At the r2SCAN+U level, the (111) surface of nickel titanium oxide Ni2TiO4 (space group Fd-3m) (terminated by a half layer of Ni over 4 O) shows a specific surface energy of 2.04 J/m².
At the r2SCAN+rVV10 level, the (010) surface of barium tin oxide Ba3Sn2O7 (space group Cmmm) (terminated by O over Ba) shows a specific surface energy of 0.24 J/m².
According to r2SCAN, a PdSO4(11-1) slab (space group C2/c) (terminated by O over SO) has a specific surface energy of 0.56 J/m².
According to r2SCAN, the (0001) surface of Y2AgCuO4 (space group P-6m2) (ending in half a plane of Ag over O) has a specific surface energy of 1.15 J/m².
At the r2SCAN+rVV10 level, the (20-1) surface of yttrium bismuth gallium sulfide Y2BiGaS6 (space group P2_1/m) (terminated by S over Bi) shows a specific surface energy of 0.36 J/m².
According to r2SCAN+U, an O3-NaCrO2(10-11) slab (terminated by a half layer of Na over O) has a specific surface energy of 1.58 J/m².
At the r2SCAN level, the (10-11) surface of tantalum aluminum carbide Ta5Al3C (space group P6_3/mcm) (terminated by a half layer of TaAl over TaAl and Ta2C) shows a specific surface energy of 2.71 J/m².
According to r2SCAN, the (001) surface of Dy-Ni-Al compound Dy2Ni2Al (space group Immm) (terminated by Dy over Ni2Al) has a specific surface energy of 1.28 J/m².
According to r2SCAN, the (110) surface of lanthanum germanide La4Ge3 (space group I-43d) (terminated by a half layer of La over LaGe) has a specific surface energy of 1.20 J/m².
According to r2SCAN+rVV10, a W2MoSe2S4(0001) slab (space group P-6m2) (terminated by S over W, S and Se) has a specific surface energy of 0.13 J/m².
According to r2SCAN, a La2CF2(01-11) slab (space group P-3m1) (terminated by F over La) has a specific surface energy of 0.61 J/m².
According to r2SCAN, the (100) surface of bismuth niobium oxide BiNbO4 (space group C2/c) (terminated by a half layer of Bi over O) has a specific surface energy of 0.76 J/m².